Compound  Case  Functional  Saddle-point energy with respect to the gaseous reactant [eV]
reaction Ru(CH2CHCHCH2)(PhEt)* → Ru(CH2CHCHCH)(PhEt)* + H* on Ru(10-11)  PhEt: ethylbenzene  RPBE//rev-vdW-DF2  -1.57